| Crystal | Functional | Volume [A^3/atom] |
|---|---|---|
| yavapaiite-type BaHf(PO4)2 | HSE06 hybrid DFT | 15.1 |